1. rutile GeO2 (P42/mnm) containing 7.5×10²⁰ cm⁻³ substitutional Ce on Ge sites (2.08% site fraction), periodic array of neutral dopants, at the undoped r2SCAN lattice, site symmetry mmm: DFT-r2SCAN (remark: not checked against measurements; another form is close in energy, and other methods may prefer it) ⟨dNN⟩ around Ce 2.142 Å, min. NN distance of Ce 2.125 Å, length of the longest bond between cerium and its nearest neighbours 2.150 Å, off-centre displacement of cerium 0.00 Å, average bond length of the replaced host atom before doping 1.888 Å, mean stress-free linear lattice strain 0.457 %